Simulation summary

compound; symmetry; functional; electron density of states mass [m_e]; effective density of conduction states at 300 K [per cm³]; distance to the next conduction band of its spin [eV]; hole mass [m_e]; hole density of states mass [m_e]; effective density of valence states at 300 K [per cm³]
Cl6 Cu1 S2; P1̄; r2SCAN+rVV10; 7.2; 4.8e+20; 1.16; 4.1; 7.5; 5.1e+20